Calculated properties

With HSE06+SOC, we obtain for In0.375Al0.1875Ga0.4375As/InAs0.25P0.75 on InP(001) an electron barrier from the first layer into the second of -0.0508 eV, a hole barrier from the first layer into the second of 0.218 eV, a theoretical first layer's gap of 0.926 eV and a theoretical second layer's gap of 1.09 eV.
Calculations on Fm-3m NiO(100) on P-4m2 InGaP2(001) [zincblende (100)] with r²SCAN+rVV10 with HSE06 band edges yield a valence offset (film less substrate) of -1.31 eV and a conduction offset (film less substrate) of 1.54 eV.
With r²SCAN+rVV10 with HSE06 band edges, we obtain for P42/mnm MgH2(100) on P63/mmc MoTe2(0001) a valence offset (film less substrate) of -1.83 eV and a conduction offset (film less substrate) of 1.84 eV.
With r²SCAN+rVV10, we obtain for P21/m ZrTe3(001) on P-1 Ca2V2O7(001) a shortest distance across of 2.97 Å and an interface dipole of 0.0474 eV.
With r²SCAN+rVV10, we obtain for LiPb(01-12) on top of KZnF3(110) (remark: this method failed a lab check: work of separation) a work of separation of 0.690 J/m².
Calculations on ZrSe3(101) on top of Cu2CdSiTe4(103) with r²SCAN+rVV10 yield a work of separation of 0.330 J/m², a shortest distance across of 2.30 Å and an interface dipole of 0.0372 eV.
Calculations on LaMg2(111) on top of Al(111) with r²SCAN+rVV10 yield a work of separation of 1.97 J/m², a shortest distance across of 2.82 Å and a contact potential of -1.00 eV.
With r²SCAN+rVV10, we obtain for NiSb2(010) on top of ScSe(100) a work of separation of 1.19 J/m², a shortest distance across of 2.87 Å and a contact potential of 1.65 eV.